Calculated properties

Interstitial Li in CdZn3Te4 in P-43m was studied in a hydrogen-like model (on r2SCAN+rVV10's band mass) (remark: a hydrogen-like estimate), where its donor level below the CBM (DD-RSH-CAM) equals 0.02 eV and its deepest defect level from the nearest band edge (DD-RSH-CAM) equals 0.02 eV.
Within the study of a defect in DD-RSH-CAM (with r2SCAN's lattice and size correction), Hg on In's site in InGa7O12 in P-1 is found to have a donor level below the CBM (DD-RSH-CAM) of 3.41 eV, an E_A − E_VBM of the defect (DD-RSH-CAM) of 2.26 eV and a deepest defect level from the nearest band edge (DD-RSH-CAM) of 2.26 eV.